Simulation summary

| crystal | space group | functional | remark | highest zone-center phonon [cm-1] |
|---|---|---|---|---|
| CoITe | Pmmn, #59 | rVV10 | without LO-TO splitting | 232 |
| CuK$_{2}$O$_{2}$ | I4/mmm, #139 | SevenNet-0 (machine-learned potential) | without LO-TO splitting | 728 |